* B1 Fe3 Mn3 P2 (P-62m): DFT-PBE site magnetic moment (max.) 2.53 μB, magnetization 1.46 T, abs(P(E_F)) 61 %, FM stabilisation energy against the most favourable competing order 53 meV per magnetic atom